crystal; space group; system; method; result
HfZrGe2O8; I-4, tetragonal; (001) plane strained biaxially by -1%; SevenNet-0 (machine-learned potential); "total energy per atom referenced to zero strain 2.841 meV/atom; mean in-plane stress (negative in compression) -4.262 GPa"
Nd2AgGa; P4/mmm; at 6 GPa; PBEsol; magnetic moment 1.8 μ_B/atom
ScAlO3; R32, rhombohedral; (0001) plane strained biaxially by -1%; PBE; "total energy per atom referenced to zero strain 2.955 meV/atom; mean in-plane stress (negative in compression) -4.329 GPa"
Pd2HgAg; C2/m; +1% biaxial strain in the (010) plane; PBE; "d_max from Ag to its first coordination shell 2.953 Å; perpendicular strain ε_⊥ along the (010) normal -1.095 %"